Computed values

| Formula | Space group | System | Theory | Remark | Result |
|---|---|---|---|---|---|
| cleavage of the Si-H bond in Si(OH)F2-H by aqueous F⁻ | - | 3 further explicit waters, etchant at 1 mol/L, associative path | ωB97M-V/C-PCM//B3LYP-D4 | this method missed its lab check | maximum Gibbs energy rise from the reactants or any minimum to a later transition state at 25 °C 106.9 kJ/mol; log10 of the per-bond transition state theory rate in s⁻¹ at 25 °C in 1 M etchant -5.9 |
| 180° domain wall on the (10-10) plane in wurtzite Al0.954Sc0.046N | - | the zigzag inversion boundary IDB*, one random arrangement of 216 sites | r2SCAN+rVV10 | - | single-domain lattice constant a 3.124 Å; cell length c (monodomain) 4.984 Å |
| isolated W atom on defective free-standing ML 1T-HfS2 (one V_S, upper S sublayer) | - | - | RPBE on r2SCAN+rVV10 geometries | the same calculation in r2SCAN+rVV10 missed its lab check | adsorption energy at the most stable site, relative to the isolated atom (positive = bound) 4.31 eV; energy of the transition state for crossing the sheet, with the free atom as zero -2.18 eV; energy at the most stable site relative to an adatom on the pristine sheet -0.24 eV; transition-state energy for passing through the sheet, relative to an adatom on the pristine sheet 1.89 eV |
| single Au atom on suspended h-BN monolayer with a tetravacancy centred on one N whose 6 edge atoms are each terminated by one H | - | - | rev-vdW-DF2 on r2SCAN+rVV10 geometries | the same calculation in r2SCAN+rVV10 missed its lab check | adsorption energy at the most stable site, relative to the isolated atom (positive = bound) 0.50 eV; energy of the transition state for crossing the sheet, with the free atom as zero 0.66 eV; energy at the most stable site relative to an adatom on the pristine sheet -0.13 eV; transition-state energy for passing through the sheet, relative to an adatom on the pristine sheet 1.03 eV |
| H2 adsorbed on Mo(321) already carrying 13.5 H adatoms per square nanometre | - | 1.11 nm² cell | r2SCAN+rVV10//rev-vdW-DF2 | the same calculation in rev-vdW-DF2 missed its lab check on clean surfaces | energy of adsorption (negative = exothermic) -0.31 eV |
| Al-terminated Al3Ta(110) with one Ta atom 1.3 Å below the surface replaced by W | - | - | r2SCAN+rVV10 on rescaled rev-vdW-DF2 geometries | the same calculation in rev-vdW-DF2 missed its lab check on pure metals | substitution energy of W for Ta relative to bulk W and bulk Ta 0.74 eV; seg. energy (ref. like site at depth 4.0 Å, negative favors this site) 0.09 eV |
| AlB2-type VB2 | P6/mmm | - | PBEsol | not checked against measurements | S_F, summed over both spins 43.2 Å⁻²; ⟨v_F⟩ 5.53 ×10⁵ m/s; N(E_F) 0.406 states/(eV atom) |
| reaction of TiCl4 with CH3OH to form Ti(CH3O)Cl3 and HCl in the gas phase | - | - | transition-state theory with Eckart tunneling on ωB97M-V//ωB97X-D3(BJ) | this method missed its lab check on rates | common logarithm of the limiting high-pressure reaction probability per collision at 100 °C -7.0; common logarithm of the limiting high-pressure reaction probability per collision at 200 °C -6.5; common logarithm of the limiting high-pressure reaction probability per collision at 300 °C -6.1; common logarithm of the limiting high-pressure reaction probability per collision at 400 °C -5.8 |
| α-cristobalite SiO2(101) surface with 4.9 single silanol groups per nm² | - | surface O atom (bonded to Si, and to Si of the adsorbate; 0.1 Å above the adsorbate-free surface's top heavy atom) beside the adsorbed product of the step O-SiH2(NEt2)* + H → O-SiH2* + HNEt2 (earlier: SiH2(NEt2)2 binds at O-H and loses NEt2 as HNEt2), coverage 0.61 per nm² | PBEsol ΔSCF on r2SCAN+rVV10 geometries | its lab check passed, but had no case like this; the product may have lower forms | O 1s core-level binding energy (CLBE, from the surface's pre-adsorption vacuum level, aligned to one measured peak) 538.10 eV; O 1s CLS relative to the substrate component 0.16 eV |
| low-density non-crystalline InGaZnO4 (mass density 5.53 g/cm³) | - | O atom (neighbours Ga at 1.82 Å (which has 4 O), Zn at 1.94 Å (4 O), In at 2.07 Å (4 O); 3.28 Å from the defect) at an O vacancy (charge +1; the missing O was bonded to 2 In and 1 Ga; nearest metals Ga at 1.9 Å, In at 1.9 Å, In at 2.5 Å, Zn at 3.2 Å and In at 3.5 Å) | r2SCAN | not checked against measurements; a learned potential made the glass; this form is never the stable one in HSE06 | ¹⁷O isotropic hyperfine coupling constant -31.5 MHz; oxygen-17 principal hyperfine parameter A of smallest magnitude -22.4 MHz; ¹⁷O hyperfine principal value (intermediate in magnitude) -22.5 MHz; largest-magnitude principal value of the ¹⁷O hyperfine tensor -49.6 MHz |
| YCl2(NH3)⁻ formation by electron attachment to gas-phase YCl3(NH3) with loss of a neutral chlorine atom | - | - | PBE0-D3(BJ)//ωB97X-D3(BJ) | not checked against measurements | minimum energy thermochemically required for the reaction at 0 K 4.77 eV |
| nickel at the Σ9 (221)[1-10] symmetric tilt grain boundary in fcc rhodium | - | most stable site, one solute atom per 0.87 nm² | r2SCAN | - | nearest Rh neighbor distance of the Ni solute 2.59 Å; Ni solute charge from Bader analysis 0.24 e; Hirshfeld magnetic moment of the nickel solute 0.74 μ_B; Voronoi atomic volume of segregated Ni 13.2 Å³ |